{"compound": "ordered In0.25Ga0.25Al0.5", "space_group": "Pm", "method": "DFT-PBEsol", "formation energy [eV/atom]": 0.1}
{"compound": "ReMoS4", "space_group": "Pm", "method": "DFT (LDA)", "remark": "doubtful: it includes the strain energy of another functional's geometry", "formation energy [eV/atom]": -0.8}
{"compound": "Pd3Ti2", "space_group": "Cmcm", "method": "MACE-MPA-0 (machine-learned potential)", "formation energy [eV/atom]": -0.6}
{"compound": "CaCrO4", "space_group": "I41/amd", "method": "TPSS", "formation energy [eV/atom]": -2.3, "experiment": "formation enthalpy -1379 kJ/mol, or -2.382 eV/atom (tetragonal)"}
{"compound": "Ni2PdPtSi3Ge", "space_group": "Pm", "method": "PET-OMat-S (machine-learned potential)", "formation energy [eV/atom]": -0.5}
{"compound": "ZrPtSe3Te", "space_group": "Cm", "method": "rev-vdW-DF2", "remark": "doubtful: it includes the strain energy of another functional's geometry", "formation energy [eV/atom]": -0.7}
{"compound": "InGa4As3Sb2", "space_group": "Cm", "method": "DFT (LDA)", "remark": "doubtful: it includes the strain energy of another functional's geometry", "formation energy [eV/atom]": -0.2}
{"compound": "GeSc2S4", "space_group": "I-4m2", "method": "DFT-PBEsol", "formation energy [eV/atom]": -1.4}